Calculated properties

Q: What does HSE06 + Boltzmann transport with a constant mean free path give for LaPd2Si2 in I4/mmm (r2SCAN structure) (remark: not checked against measurements)?
A: The orbital contribution to the transverse MR ratio (3-axis avg., B·λ = 100 T·nm) is 0.73 %, the orbital contribution to the transverse MR ratio (3-axis avg., B·λ = 1000 T·nm) is 19 %, the longitudinal Lorentz-force magnetoresistance Δρ/ρ$_0$ (three-axis mean, B × mean free path = 100 T nm) is 0.23 % and the longitudinal Lorentz-force magnetoresistance Δρ/ρ$_0$ (three-axis mean, B × mean free path = 1000 T nm) is 9.6 %.

Q: What does PBEsol give for Sn_2 adsorbed on F-covered α-cristobalite SiO$_2$(101) (4.9 F/nm²) (lowest form found, unreacted with the surface) (remark: the same calculation in r2SCAN+rVV10 missed its lab check; the program warned about an electronic state)?
A: The per-atom atomisation energy of the adsorbed cluster into gas-phase atoms, leaving the clean slab is 1.47 eV.

Task: estimate the r2SCAN+rVV10 result for Zn on Sn's site in free-standing monolayer 1T-SnS2 (remark: a further charge may be stable).
Answer: q at E$_F$ = E$_{VBM}$ + E$_g$/2 0.00 e

Task: estimate the PBEsol ΔSCF on r2SCAN+rVV10 geometries result for a Si atom (in C6H16NSi; bonded to 2 H and N, and to 3 Cu of the surface) of reacted SiH3(NiPr2) (split into C6H16NSi (on Cu) and H (on Cu)) on bare (111)-oriented copper surface (coverage 1.14 per nm²) (remark: its lab check passed, but had no case like this; other products may be lower).
Answer: Si 2p3/2 core-level binding energy relative to E$_F$ (calibrated against one experimental peak) 100.07 eV

Q: What does r²SCAN give for silicon-doped tetragonal-phase HfO$_2$ (P42/nmc), doping level 6.25% of cation sites (clamped to the polar phase's (001) plane at 0% biaxial strain, in its own lowest orientation, one quasi-random Hf30Si2O64 cell) (remark: the same calculation in r2SCAN+rVV10 missed its lab check; the tetragonal cell is distorted, and is tetragonal only on average)?
A: The average low-frequency dielectric constant at constant strain is 27.8, the strain-clamped static relative permittivity normal to the film, fourfold axis perpendicular to the film normal is 32.0, the smallest eigenvalue of the static ε$_r$ tensor at zero strain change is 18.6, the middle eigenvalue of the static dielectric tensor at fixed strain is 30.4 and the largest principal static relative permittivity ε^S is 34.4.

Q: What does r2SCAN+rVV10 in VASP give for ClF$_3$ over chlorinated rutile TiO$_2$(110) bearing Cl at 2.6 nm⁻² in terminal and 2.6 nm⁻² in bridging sites (coverage 0.87 per nm², intact) (remark: not checked against measurements; depends on the slab's thickness; at best metastable, as a reacted form is lower in r2SCAN+rVV10)?
A: The adsorption energy, negative when adsorption is favourable is -1.16 eV.

Q: What does HSE06 give for interstitial Fe inside the layer in free-standing monolayer 2H-MoTe2 (remark: a hybrid suits the metal reservoir poorly; not checked against measurements)?
A: The neutral defect formation energy referenced to bcc Fe is 1.42 eV.

Task: estimate the r²SCAN result for wurtzite GaN with Zn on 4.17% of the cation sites and O on 4.17% of the anion sites (stress-free, one quasi-random Ga46Zn2N46O2 cell, single domain) (remark: not checked against measurements).
Answer: 33 component of the piezoelectric stress tensor e 0.75 C/m², 31 component of the piezoelectric stress tensor e -0.40 C/m², 15 component of the piezoelectric stress tensor e -0.28 C/m² and effective piezoelectric stress coefficient e$_{31}$,f of a clamped film -0.59 C/m²

Q: What does harmonic transition-state theory on optB88-vdW//rev-vdW-DF2 give for the reaction SiH2* → SiH* + H* on Ru(10-15) (remark: the same calculation in rev-vdW-DF2 missed its lab check on barriers)?
A: The 200 °C forward rate constant, log10(k/s⁻¹) is 12.8, the 300 °C forward rate constant, log10(k/s⁻¹) is 12.9, the 400 °C forward rate constant, log10(k/s⁻¹) is 12.9 and the log10 of the reverse rate constant in s⁻¹ at 300 °C, per site at unit coverages is 4.9.

Q: What does HSE06 give for the Os$_{\mathrm{Ga}}$ defect in monoclinic InGaZnO$_4$ in P2/m (Ga and Zn ordered in rows, charge +3, spin 1, about Cs symmetry, nucleus: In with 6 O at 2.14 to 2.39 Å, 3.72 Å from the atom with the most spin) (remark: the isotropic part lacks core polarization)?
A: The ¹¹⁵In HFC tensor principal value closest to zero is -2.80 MHz, the intermediate-magnitude principal value of the ¹¹⁵In hyperfine tensor is -7.97 MHz and the largest-magnitude principal value of the ¹¹⁵In hyperfine tensor is -8.32 MHz.

Q: What does rev-vdW-DF2 give for an ordered monolayer of the thiol C8H18S (R-SH → RS* + H*, R = octyl, H* on a surface anion) on bare (10$\bar{1}$0)-oriented GaN surface (3.04 molecules per nm², 1 per cell) (remark: this kind of calculation missed its lab check)?
A: The ML thickness (top atom of uncoated substrate to top atom of film, leaving out H) is 7.1 Å.

Task: estimate the RPBE//r2SCAN+rVV10 result for the reaction F* + H* → HF(g) (recombinative desorption) at two neighbouring atoms of a step's edge (C-F and C-H) on stepped 4H-SiC(0001) surface with bilayer steps, H-terminated except at the reaction site (2.62 nm² cell) (remark: r2SCAN+rVV10 missed its lab check on barriers; a higher saddle may lie on the way; a spin crossing wasn't calculated; its electronic state is in doubt; other bonds change too; the surface rearranged as it relaxed).
Answer: reverse barrier from the adsorbed products 0.71 eV